DFT results

compound, space group, functional, "E_mix (ref. Ca3SiO and Ca3GeO, both Imma) [meV/atom]"
Ca6SiGeO2, Imm2, PBEsol, 0.032